Computed values

SnZn3Y4 (space group R-3m, No. 166) / r2SCAN / intensity reflection coefficient at 450 nm: 52 % / intensity reflection coefficient at 550 nm: 53 % / intensity reflection coefficient at 633 nm: 56 % / intensity reflection coefficient at 650 nm: 55 %
Au5Sr6As (space group Immm, No. 71) / r2SCAN / bare intraband plasma frequency ħω_p: 3.21 eV / smallest eigenvalue of the unscreened plasma frequency tensor: 2.61 eV / lowest plasmon frequency: 9.73 eV / −ε′/ε″ (633 nm): 0.28 / solar energy absorption of an opaque layer: 47 % / luminous transmittance of a 10 nm thick film: 44 %